Computed values

Q: What does GGA-PBEsol give for the (100) facet of LaBC [I4mm, no. 107] (d_slab = 9.9 Å)?
A: The surface energy γ is 0.76 J m-2.

Task: estimate the Stillinger-Weber (force field) result for Hg₄TeSe₃ [P4̄3m, no. 215].
Answer: volume per atom 29.5 Å^3/atom

Q: What does DFT-LDA give for a slab model of the (110) surface of Fe (thickness ≈ 14 Å, Cu substituted for the outermost Fe)?
A: The electronic density of states near the Fermi level (within about 0.2 eV) is 1.046 states/eV per atom, the degree of spin polarisation around EF is 6.97 % and the highest spin magnetic moment among all atomic sites is 2.171 μ_B.

Task: estimate the HSE result for a neutral Te-on-S antisite defect (Te_S) (site 2 of 3) in Mo₂W₂S₃Te₅ [Pm, no. 6] (24-atom supercell).
Answer: calculated max. energy gap near EF 0.864 eV and calculated ε(lowest unoccupied) − ε(highest occupied) 0.864 eV

Task: estimate the GGA-PBE result for Al-site Cd (Cd_Al) (site 2 of 6) in Al₃PAs₂ [Cm, no. 8] (site fraction 1/18).
Answer: calculated max. energy gap near EF 1.459 eV and calculated ε(lowest unoccupied) − ε(highest occupied) 0.000 eV

Task: estimate the HSEsol result for a freestanding sheet of ZrHf₃S₂Se₄Te₂.
Answer: E_vac − E_CBM 4.82 eV

Q: What does r²SCAN give for Ag substituting for Ni in B2 NiMn [Pm-3m] (1 in 16) (remark: doubtful: it includes the strain energy of another functional's geometry)?
A: The substitution energy is 1.47 eV.

Task: estimate the DFT-LDA result for the Mo-Co-Ir compound Mo₆CoIr [Pm3̄, no. 200] (remark: doubtful: it includes the strain energy of another functional's geometry).
Answer: E_form 0.02 eV per atom

Q: What does r²SCAN give for the (100) facet of alpha-CdSO₄ [Pmn2₁, no. 31] (d_slab = 6.5 Å)?
A: The surface energy γ is 0.47 J m-2.

Q: What does r²SCAN give for TiNbGe₂ (titanium niobium germanide) [Amm2, no. 38]?
A: The electronic density of states near the Fermi level (within about 0.4 eV) is 0.506 states/eV per atom.

Q: What does GGA-PBE give for WMoGe2Si2 [Cmmm]?
A: The electronic density of states near the Fermi level (within about 0.2 eV) is 0.163 states/eV per atom.

Task: estimate the MACE-MPA-0 (machine-learned potential) result for a neutral Ge self-interstitial (Geᵢ) in Sn₄GeS₃Te₂ [Cm, no. 8] (30-atom host supercell, chemical potentials taken from the elemental phases).
Answer: energy of formation 0.67 eV

Task: estimate the GGA-PBE result for the Li-Pd-Cd-In compound Li₄PdCdIn₂ [R3m, no. 160].
Answer: electronic density of states near the Fermi level (within about 0.4 eV) 0.342 states/eV per atom

Q: What does GGA-PBEsol give for MoWCr₂Si₈ (molybdenum tungsten chromium silicide) [P1̄, no. 2]?
A: The E_form is -0.48 eV per atom.

Q: What does GGA-PBE give for N-site O (O_N) (next to 2 Ti and 4 Zr) in ZrTiN (zirconium titanium nitride) [Cmmm, no. 65] (dopant: O, 12.5%)?
A: The lattice constant a is 7.034 Å, the b is 7.681 Å, the lattice parameter c is 3.170 Å, the mean dopant–neighbour distance over the 6 closest atoms is 2.227 Å and the relative change in mean atomic volume is -0.056 %.

Task: estimate the rev-vdW-DF2 result for the (110) surface of TaTi [Pm-3m] (11.6 Å film).
Answer: work function φ 4.77 eV

Q: What does PW91 give for the (0001) facet of ilmenite-type TiZnO₃ (d_slab = 4.6 Å)?
A: The E_vac − E_CBM is 3.31 eV.

Q: What does TPSS give for the (001) surface of beta-TaNO [P21/c] (10.3 Å film) (remark: doubtful: it includes the strain energy of another functional's geometry)?
A: The surface energy γ is 1.74 J m-2.

Q: What does vdW-DF-cx give for O-site N (N_O) in rutile GeO₂ [P4₂/mnm, no. 136] (site fraction 1/16)?
A: The total magnetic moment per cell is 1 μ_B and the highest spin magnetic moment among all atomic sites is 0.706 μ_B.

Task: estimate the PET-OMAD-S+D3(BJ) (machine-learned potential) result for In₂GaAlSb₄ (indium gallium aluminum antimonide) [Cm, no. 8] (remark: without LO-TO splitting).
Answer: maximum zone-center phonon frequency (no LO-TO splitting) 317 1/cm

Q: What does HSE06@PBE give for the (010) facet of LiNaO₈Cl₂ [Amm2, no. 38] (d_slab = 10.2 Å)?
A: The calculated bandgap energy is 7.39 eV.

Q: What does GGA-PBE give for Nb₂SC MAX phase?
A: The calculated bandgap energy is 0.00 eV.
Experiment gives it a band gap of 0 eV (a metal, no gap).

Task: estimate the PET-OMat-S (machine-learned potential) result for the Co-Ni-Al compound CoNiAl₂ [Pmm2, no. 25].
Answer: isotropic shear modulus μ (Hill approximation) 64.44 GPa, isotropic Young's modulus in the Voigt–Reuss–Hill (VRH) scheme 168.2 GPa, isotropic Poisson ratio (VRH) 0.305, longitudinal wave velocity of the polycrystalline aggregate 6.318 km s⁻¹, polycrystalline transverse sound velocity 3.349 km s⁻¹ and Debye characteristic temperature from elastic data 481.5 K

Task: estimate the GGA-PBE result for Si-site P (P_Si) (site 4 of 5) in SiC [P3m1, no. 156] (dopant: P, 5%).
Answer: lattice constant a 3.092 Å, lattice parameter c 12.61 Å, mean dopant–neighbour distance over the 4 closest atoms 1.841 Å and relative change in mean atomic volume -0.566 %